Computed values

When Ti3Rh2CoAl3 (P-62m) is calculated with MACE-MPA-0 (machine-learned potential), the B0 is 160 GPa.
When TiV2Si2C5 (P3m1) is calculated with PBEsol, the B0 is 207 GPa.